DFT results

(0001)-oriented SrCa3Al8 surface (R3m, no. 160), top layer a half layer of Al, then Ca and 3 Al by r2SCAN => vacuum work function 2.81 eV
Sb2AsSe2 (C2/m, no. 12) by HSE06 => theoretical monolayer bandgap Eg 1.22 eV